Simulation summary

[harmonic transition-state theory on optB88-vdW//rev-vdW-DF2] *CHC(CF₂)O → *CHC(CF)O + *F over Cu(111) (remark: the same calculation in rev-vdW-DF2 missed its lab check on barriers): log10 of the forward rate constant in s⁻¹ (200 °C) = 8.0, log10 of the forward rate constant in s⁻¹ (300 °C) = 8.9, log10 of the forward rate constant in s⁻¹ (400 °C) = 9.5, log10 of the backward rate constant in s⁻¹ (300 °C, per site at unit coverages) = 7.7